1. cubic BaTiO₃, under +1.2% shear between [001] and [110]: GGA-PBE mean nearest-neighbor separation 2.175 Å, smallest first-neighbour distance of titanium 2.011 Å, d_max from Ti to its first coordination shell 2.011 Å
2. Mo1 O12 Re3 (Im-3m): GGA-PBE volume 14 Å³/atom
3. Co6 Fe1 Ru1 Si8 (R3): GGA-PBEsol highest spin magnetic moment among all atomic sites 0.423 μB
4. Ni6GaAl (P4/mmm): GGA-PBEsol (remark: doubtful: the average over energy may be far from the value at the Fermi level itself, and can even change the other way) density of states within about 0.2 eV of the Fermi energy 0.907 states/eV per atom
5. Al3 Ga2 (C2/m), (001)-plane biaxial strain: -3.6%: revPBE density of states within about 0.2 eV of the Fermi energy 0.413 states/eV per atom
6. Al1 La1 Li2 (Fm-3m): GGA-PBE lowest optical-branch frequency at the BZ center (negative for an imaginary mode) 155.0 cm^-1
7. In4 O8 Si1 (C2/m): MACE-MPA-0 (machine-learned potential) lowest optical-branch frequency at the BZ center (negative for an imaginary mode) -286.4 cm^-1
8. super-tetragonal BiFeO₃: rev-vdW-DF2 a-axis lattice constant 3.715 Å, unit-cell parameter c 4.749 Å, D_calc 7.927 g/cc, mean nearest-neighbor separation 1.995 Å, smallest first-neighbour distance of oxygen 1.854 Å, d_max from O to its first coordination shell 1.969 Å; vs lab value: BiFeO3 (rhombohedral R3c): density = 8.33 g/cm³ (powder, X-ray density, XRD Rietveld)
9. Ag1 Na1 S1 (Pnma): SevenNet-0 (machine-learned potential) lowest optical-branch frequency at the BZ center (negative for an imaginary mode) 28.33 cm^-1
10. HfZrNb2O8 (Pm), -0.75% uniaxial strain along [001]: GGA-PBEsol strain energy per atom 0.399 meV atom⁻¹, uniaxial tensile stress (negative in compression) -1.257 GPa
11. O5 W1 Zr1 (Pmn2₁), +3.6% equibiaxial strain in (010), other strain components zero: GGA-PBEsol hole conductivity effective mass (directional harmonic mean) 2.993 m₀, strain energy per atom 39.14 meV atom⁻¹, mean in-plane normal stress in the tension-positive convention 10.54 GPa
12. Ge2 S3 Se1, nanosheet: GGA-PBE (remark: doubtful: the gap is so narrow that the bands may be inverted) electron band mass 0.29 m₀
13. C1 Ge1 Si1 Sn1 (P3m1): PET-MAD-S 1.6 (machine-learned potential) formation enthalpy 0.4 eV per atom
14. Al1 As3 Ga2 (P3m1), (0001)-plane biaxial strain: +1.5%: GGA-PBEsol calculated band gap 0.4 eV
15. C1 Hf1 Hg1 O1 (P3m1): MACE-MPA-0 (machine-learned potential) formation enthalpy -0.6 eV per atom
16. Bi5 Sb3 Te12 (Pm): PET-OMAD-S (machine-learned potential) K_0 23 GPa
17. Mg1 O6 Sn2 Zn1 (R3): rigid-ion Morse (force field) (remark: without LO-TO splitting) highest Γ-point phonon frequency 753 cm^-1
18. Bi1 K1 O2 (R-3m): HSE06@PBE calculated lowest direct band-gap energy E_dir 2.846 eV
19. As2 Be1 Sn1 (R3m): GGA-PBE a-axis lattice constant 4.006 Å, unit-cell parameter c 19.81 Å, D_calc 5.021 g/cc, mean nearest-neighbor separation 2.410 Å
20. Ba2 O6 Pb1 Zr1 (P4/mmm): MACE-MPA-0 (machine-learned potential) lowest optical-branch frequency at the BZ center (negative for an imaginary mode) -60.49 cm^-1
21. Pd1 S1 Se1 (Pca2₁), (001)-plane biaxial strain: +1%: GGA-PBE (remark: doubtful) density of states within about 0.4 eV of the Fermi energy 0.252 states/eV per atom
22. Mo1 Se1 Te1, nanosheet, +2.4% in-plane biaxial strain: DFT-LDA EA 4.4 eV
23. Pd5 Sc1 (F-43m): GGA-PBE volume 17 Å³/atom
24. La2Co3Cu3 (Pmmm), +2.4% biaxial strain in the (001) plane, other dimensions held: DFT-LDA (remark: doubtful) density of states within about 0.2 eV of the Fermi energy 0.686 states/eV per atom, strain energy per atom 9.994 meV atom⁻¹, mean in-plane normal stress in the tension-positive convention 5.395 GPa